Computed values

C₂H₈IN (C2/m), at 4.5 GPa / r2SCAN+D3(BJ) (remark: without LO-TO splitting) / highest-frequency Γ mode without LO–TO splitting: 3183 1/cm
AsSb₂Te (C2/m) / r²SCAN / atomic volume: 27.9 Å³ per atom
GdMn₂Si₂ (I4/mmm), +0.8% biaxial strain in the (001) plane / GGA-PBEsol / atomic volume: 15.4 Å³ per atom
C₃₆H₃₀Se₆ (P-1) / r²SCAN (remark: doubtful: it includes the strain energy of another functional's geometry) / enthalpy of formation: 0.03 eV atom⁻¹
Cd4SnSe2Te3 (Imm2) / PET-OMAD-S (machine-learned potential) / lowest zone-center optical phonon frequency (negative if imaginary): 21.54 1/cm
Fe₃GaPt₄ (Pmmm) / GGA-PBEsol / DOS within ~0.2 eV of E_F: 0.640 states/eV per atom / spin polarization near the Fermi level: -41.44 % / highest spin moment of any atom: 2.916 μB / E_MCA (positive: easy axis, negative: easy plane): -0.400 meV per atom / E_MCA/V (easy axis positive): -4.679 MJ/m³ / orbital part of the moment on the most strongly magnetic element: 0.071 μB
copper(II) selenide (C2/m) / r²SCAN / DOS within ~0.2 eV of E_F: 0.339 states/eV per atom / mean carrier speed at the Fermi energy: 5.412 10⁵ m/s
ordered Mg₀.₃₇₅Zn₀.₆₂₅S (R3m) / r²SCAN / density: 3.299 g cm⁻³ / mean nearest-neighbour distance: 2.351 angstrom / unit cell dimension a: 3.876 angstrom / unit-cell edge length c: 76.16 angstrom / average distance from the Zn site to its 4 nearest neighbors: 2.354 angstrom
Ni2AgCu2Al5 (C2/m) / EAM (force field) (remark: doubtful: it relaxed to a cell whose proportions differ from the given one's by over 8%) / lowest zone-center optical phonon frequency (negative if imaginary): 35.62 1/cm
MgGeO3 (R3), -1.2% biaxial strain in the (0001) plane / r²SCAN / strain energy per atom: 4.233 meV per atom / ⟨σ_∥⟩ (tension positive): -5.577 GPa
RbKS5 (Cm), on the lattice of RbKSe5 / LDA / harmonic mean of the directional hole effective masses: 0.889 m_e
Ti2Pt3S3Se7 (P3m1), +3.6% shear strain between [11-20] and [1-100] / r2SCAN+D3(BJ) / mean nearest-neighbour distance: 2.469 angstrom / minimum first-shell coordination distance d_min of Se: 2.471 angstrom / d_max from Se to its first coordination shell: 2.610 angstrom
GeRu (Pnma) / GGA-PBEsol / DOS within ~0.2 eV of E_F: 0.784 states/eV per atom
AlFe₂Rh₂SiTi₂ (P-4m2) / HSE03 / DOS within ~0.2 eV of E_F: 0.189 states/eV per atom / spin polarization near the Fermi level: 99.73 % / highest spin moment of any atom: 1.178 μB
Ca2NbO4 (I4/mmm) / HSE06 (remark: doubtful: it includes the strain energy of another functional's geometry) / enthalpy of formation: -2.85 eV atom⁻¹
AlV₃ (Pm-3n), +1.5% biaxial strain in the (001) plane, other dimensions held / SevenNet-l3i5 (machine-learned potential) / strain energy per atom: -3.814 meV per atom / ⟨σ_∥⟩ (tension positive): 1.002 GPa